DFT results

formula	symmetry	theory	result
CoNb8	I4/mmm	r²SCAN	magnetization M 0.00 μB per atom
BaLa3	P4/mmm	r²SCAN	magnetization M 0.00 μB per atom
La12Co5In	Immm	r²SCAN	V_zz(In) 1.49 ×10²¹ V/m²; η_Q(In) 0.39; absolute value of eQV_zz/h at the indium nucleus 27.8 MHz; highest nuclear quadrupole resonance frequency of indium 4.57 MHz
Au2ZnAl	P4mm	r²SCAN	density of states at the Fermi level 0.24 per eV per atom